Calculated properties

c-boron nitride, vacancy on the B sublattice, charge -1, spin 1, about Cs symmetry, nucleus: B with 4 N at 1.51 to 1.60 Å, 3.04 Å from the atom with the most spin, mean of 2 alike by DD-PBE0 on HSE06 geometries => ¹¹B Fermi contact term A_iso -4.56 MHz, dipolar hyperfine coupling T of ¹¹B (A∥ = a_iso + 2T) 1.06 MHz, boron-11 quadrupole coupling constant (QCC) -0.73 MHz, local spin population from Voronoi analysis -0.001 electrons
diamond cubic Si [Fd-3m], B on Si's site next to interstitial Co, charge 0, spin 1, about C3v symmetry, nucleus: B with 4 Si at 2.09 to 2.15 Å and 1 Co at 2.17 Å, part of the defect, 2.17 Å from the atom with the most spin by r²SCAN on HSE06 geometries (remark: in a test radical the isotropic part was over 25% off the all-electron value) => ¹¹B Fermi contact term A_iso 7.13 MHz, dipolar hyperfine coupling T of ¹¹B (A∥ = a_iso + 2T) 0.06 MHz